DFT results

| Formula | Space group | System | Functional | Result |
|---|---|---|---|---|
| trigonal NaGaSSe | P3m1 | - | PBE+D3(BJ) | energy of formation -0.3 eV/atom |
| trigonal Al3BN4 | P3m1 | at a pressure of 6 GPa | LDA | change in volume -2.444 % |